First-principles data

single H-for-Ti substitution 5.1 Å under the mixed Si–Ti termination of TiSi(210), axes b < c < a, H sits at the side of the vacancy, whose formation is included; r2SCAN+rVV10 on rescaled rev-vdW-DF2 geometries (remark: the same calculation in rev-vdW-DF2 missed its lab check on pure metals); energy to substitute H for Ti, with H from ½ H2(g) and Ti returned to Ti(s) 3.45 eV
Ga in place of one Ta atom 0.9 Å below the N-terminated ε-TaN(10-11) surface; BEEF-vdW on rescaled rev-vdW-DF2 geometries (remark: the same calculation in rev-vdW-DF2 missed its lab check on pure metals; metastable, as a structure with a displaced host atom lies lower); E_form(Ga_Ta) with respect to GaH3(g) − 3/2 H2(g) and solid Ta 0.91 eV; solute segregation energy (zero at the corresponding site 3.3 Å deep, negative where this site is more stable) -1.07 eV
Rh in place of one Si atom 2.8 Å below the Si/Ti-terminated C54-TiSi2(131) surface, axes a < b < c; rev-vdW-DF2 (remark: this method missed its lab check on pure metals); substitution energy of Rh for Si relative to bulk Rh and bulk Si 0.41 eV; solute segregation energy (zero at the corresponding site 4.6 Å deep, negative where this site is more stable) -0.57 eV
iridium replacing one aluminum atom in the outermost layer of the (110) surface of RhAl terminated by aluminum and rhodium; BEEF-vdW on rescaled rev-vdW-DF2 geometries (remark: the same calculation in rev-vdW-DF2 missed its lab check on pure metals); substitution energy of Ir for Al relative to bulk Ir and bulk Al 2.79 eV; solute segregation energy (zero at the corresponding site 4.3 Å deep, negative where this site is more stable) -0.73 eV